Q: What does r2SCAN meta-GGA give for trirutile Bi₂MgO₆ (element: O)?
A: The formation energy of a surface O vacancy is -0.82 eV.

Q: What does r2SCAN+U give for MnTiO4 (space group P2/c) (element: O)?
A: The formation energy of a surface O vacancy is 1.12 eV.